ordered W1.5Mo1.5Pt (P4mm), Mn(W) center (next to 2 Mo, 4 Pt and 6 W), 1 in 12 by r2SCAN+rVV10 -> density of states within about 0.4 eV of the Fermi level 0.762 states/eV per atom, spin polarisation near the Fermi level -3.38 %, net spin moment of the cell 2.596 μB, largest spin moment on one atom 3.329 μB
Cu5AuAg2In6Sn2 (Fmm2) by DFT (r2SCAN) (remark: doubtful) -> density of states within about 0.4 eV of the Fermi level 0.297 states/eV per atom